Simulation summary

Within PBEsol, P substituting for Se in Tl3NbS2Se2 (space group Fmm2) (under -2.4% of biaxial strain in the (001) plane (on the ordered crystal's own axes), 12.5% P) is found to have a cell length a of 10.21 angstrom, a b lattice parameter of 10.97 angstrom, a c-axis lattice parameter of 7.761 angstrom, a mean separation between the doped site and its nearest neighbour (NN) of 2.381 angstrom and a volumetric strain based on volume per atom of -1.088 %. Within PBEsol, the (10-10) face of Ti2NCl (space group P-3m1) (10.5 Å thick layer) is found to have an average nearest-neighbor distance of 2.130 angstrom, a film thickness t from the outermost nuclear positions of 10.59 angstrom and a shortest interatomic distance of 2.003 angstrom.